Simulation summary

Formula & Functional & Shortest distance across [Å] & Interface dipole [eV] \\
\hline
Pnnm NiSb2(010) on F-43m SiC(110) & r2SCAN+rVV10 & 2.11 & -0.583 \\
Fm-3m Yb(110) deposited on P-4m2 HgCdTe₂(112) [zincblende (110)], coincidence cell 2 & r2SCAN+rVV10 & 2.94 & -1.25 \\
Im-3m Na(110) on I-42d AgAlSe2(101) & r2SCAN+rVV10 & 2.80 & -1.72 \\
Pm-3n Nb₃Ge(111) deposited on C2/m In₂Si₂O₇(010) & r2SCAN+rVV10 & 1.98 & -0.645 \\